Q: What does r²SCAN give for a Ga atom (neighbours O at 1.82, 1.85 and 1.89 Å; nearest metal Zn at 3.16 Å; 1.84 Å from the defect) with the most spin in its sphere at an O vacancy (charge +1; the missing O was bonded to 2 In, 1 Ga and 1 Zn; nearest metals Ga at 1.8 Å, Zn at 2.3 Å, In at 2.4 Å, In at 3.1 Å and Ga at 3.7 Å) in InGaZnO4 (amorphous, low density, 5.24 g/cm³) (remark: a learned potential made the glass; this form is never the stable one in HSE06)?
A: The integrated s spin density within the atom's PAW sphere is 0.102 electrons, the p-orbital spin population in the atom's PAW sphere is 0.096 electrons and the d contribution to the atomic spin moment inside the PAW sphere is 0.005 electrons.